At the HSE06 level, Ta2SiC (space group P63/mmc, hexagonal) shows a theoretical band gap of 0.0 eV.